| Crystal | System | Functional | Remark | Result |
|---|---|---|---|---|
| a-InGaZnO4 at a low density of 5.53 g/cm³ | O atom (bonded to 1 Ga and 2 Zn; to 2 Ga and 2 Zn without the defect; 3.28 Å from the defect) at interstitial H (charge +1; as a hydroxyl; nearest metals Zn at 2.5 Å, Zn at 2.5 Å, In at 2.8 Å, Zn at 3.4 Å and In at 3.5 Å) | HSE06 on r2SCAN geometries | such values missed their lab check; a learned potential made the glass | ¹⁷O quadrupolar coupling constant C_Q 3.35 MHz |
| non-crystalline In–Ga–Zn oxide with [In]:[Ga]:[Zn] = 1:1:4 | O atom (bonded to 1 In and 3 Zn; 2.58 Å from the defect) at an O vacancy holding one H (charge +1; as H on metal; the missing O was bonded to 1 In and 3 Zn; nearest metals Zn at 1.9 Å, Zn at 1.9 Å, Zn at 1.9 Å, In at 2.4 Å and Zn at 3.4 Å) | HSE06 on r2SCAN geometries | such values missed their lab check; a learned potential made the glass | ¹⁷O quadrupolar coupling constant C_Q 1.83 MHz |
| amorphous In-Zn mixed oxide with a molar In-to-Zn ratio of 1:3 | O atom (bonded to 2 In and 2 Zn; 2.77 Å from the defect) at an O vacancy holding two H (charge 0; as two H on metals; the missing O was bonded to 1 In and 3 Zn; nearest metals Zn at 1.9 Å, Zn at 2.1 Å, Zn at 2.2 Å, In at 2.3 Å and Zn at 3.0 Å) | LAK on r2SCAN geometries | such values missed their lab check; a learned potential made the glass | ¹⁷O quadrupolar coupling constant C_Q 1.67 MHz |
| a-Ga2O3 | O atom (bonded to 3 Ga; 2.82 Å from the defect) at interstitial H (charge +1; as a hydroxyl; nearest metals Ga at 2.4 Å, Ga at 2.5 Å, Ga at 2.5 Å, Ga at 2.7 Å and Ga at 2.8 Å) | DFT-r2SCAN | such values missed their lab check; a learned potential made the glass | ¹⁷O quadrupolar coupling constant C_Q 6.75 MHz; ηQ 0.12 |